DFT results

crystal	method	reaction energy of the hop [eV]
O hopping along Si⁰-Si³⁺-O at a Si(111)/SiO2 interface, model E (entry 15: Si-Si 2.37 Å, Si-O-Si 124°) at -1.5% strain with charge +1	HSE06	5.93
As migration along the Si¹⁺–Si²⁺–O path at the Si(110)/SiO<sub>2</sub> interface under -1.2% strain (model C, entry 38, Si–Si bond length 2.36 Å, Si–O–Si angle 139°)	HSE06 (VASP, on relaxed structures, arrangements: 3)	0.580
Si migration along the O-Si⁴⁺-O path at the Si(110)/SiO<sub>2</sub> interface (model B, around site 22, Si-O-Si angles 138° and 142°)	r²SCAN (VASP, on a learned potential's structure, mesh: 2)	0.600